Computed values

r²SCAN+rVV10 with HSE06 band edges run on LiMg2InSe4 [Pmn21, no. 31], substitutional zinc impurity at the indium site (remark: further charges may be stable) finished: (0/−1) defect level above the top of the valence band = 0.91 eV, (0/−1) defect level below the bottom of the conduction band = 2.20 eV